Simulation summary

Task: estimate the SCAN result for Ga₃InP₄ [P4̄m2].
Answer: formation energy -0.41 eV per atom